Simulation summary

compound & space group & system & theory & remark & result \\
\hline
C30H20Co2N6O8 & P-1 & - & r2SCAN+rVV10 & - & layer thickness d (between outermost atomic centres) 9.68 angstrom; interlayer d-spacing of the bulk 8.35 angstrom; distance of closest approach between atoms of different layers 2.15 angstrom \\
Ge$_3$Sb$_2$O$_9$ & P6$_3$/m & $\mathrm{V_{O}}$ & HSE & From another starting structure this defect rearranged the whole cell, so a lower form exists, its energies are upper limits, and its levels may be wrong & acceptor ionization energy (0/-) 3.69 eV; charge-state transition level (0/-) under the CBM 0.78 eV; charge-state transition level (-/2-) referenced to the VBM 3.84 eV; charge-state transition level (-/2-) under the CBM 0.64 eV \\